DFT results

Q: What does DFT (PBEsol) give for the ordered ZnS0.8Te0.2 (100) surface (I-4m2, #119) (3.9-Å-thick slab) (remark: doubtful: the cells may differ in a second way, such as a distortion that only some of them made, so their differences needn't come from the stated change)?
A: The surface energy is 0.37 J/m^2.

Task: estimate the DFT (r2SCAN) result for a neutral In vacancy (next to 1 As and 3 Sb) in In3Ga2As3Sb2 (Cm) (30-atom cell, from the pure elements).
Answer: defect formation energy 1.98 eV